| Formula | Symmetry | System | experiment | Functional | Calculated band gap [eV] |
|---|---|---|---|---|---|
| beta-Si3N4 (0001) surface | P63/m | 4.4 Å slab | bulk Si3N4 (amorphous): band gap 5.0 eV (approximate value) | HSE06@PBE | 2.6 |
| CuAlSSe | Cc | - | - | LAK | 2.1 |